- CuS (space group C2/m, #12): HSE theoretical bandgap 0.0 eV
- Ta3NbO5 (space group Cm, #8), lattice fixed to that of Ta3NbN5: vdW-DF-cx theoretical bandgap 0.0 eV
- CsRbBr2I4 (space group R-3m): DD-r²SCANH theoretical bandgap 3.3 eV
- Mg3Al2SiO8 (space group Cm, #8), +1% (010) biaxial strain: DD-PBE0 theoretical bandgap 6.6 eV
- PtFe (space group R-3m): PBEsol+DMFT theoretical bandgap 0.0 eV [experiment: PtFe (P4/mmm): band gap 0 eV (metallic, no gap)]
- Pb2MnWO6 (space group C2/m, #12), parallel magnetic moments: HSE theoretical bandgap 1.9 eV
- Al2TiO5 (space group Pnnm): HSE theoretical bandgap 5.6 eV
- CsCl-type YAs: HSE theoretical bandgap 0.0 eV
- RuMn2Al3 (space group P4/mmm, #123): LDA theoretical bandgap 0.0 eV
- Cu2ZnSnSe4 (space group I-42m), +2.25% shear strain between [110] and [001]: r²SCAN theoretical bandgap 0.0 eV [experiment: unstrained Cu2ZnSnSe4 (kesterite, I-4): band gap 1.05 eV (direct, at zone centre, diffuse reflectance and transmission)]
- Rb2MgMnF6 (space group P4/mmm, #123), +1% (001) biaxial strain: HSE (remark: not the ground state) theoretical bandgap 5.1 eV
- ordered HfVSi0.5Ge0.5 (space group I4mm, #107): PBEsol+DMFT theoretical bandgap 0.0 eV
- In2GaS (space group Cmcm, #63), under biaxial strain of -3% in the (010) plane, other dimensions fixed: HSE theoretical bandgap 0.0 eV
- Ga4Al3N4As3 (space group Imm2, #44): r²SCAN+SOC theoretical bandgap 0.0 eV
- In3GaAl3P7 (space group R3m, #160): HSE theoretical bandgap 1.9 eV
- CI3F3Si (space group C2/m, #12): HSEsol theoretical bandgap 3.5 eV